(110)-oriented Mn<sub>4</sub>Fe<sub>2</sub>Ga<sub>3</sub> surface (space group I4/mmm); DFT (r2SCAN); vacuum work function: 4.27 eV